{"formula": "ScTi3N4", "sg": "R-3m", "case": "double counting: following, bands: pbesol, kelvin: 600", "xc": "PBEsol+DMFT at 600 K", "proportion of states on the magnetic ions at the poorer edge of the DMFT band gap, defined as 0 if the gap is absent or set by a broad band [%]": 0.00}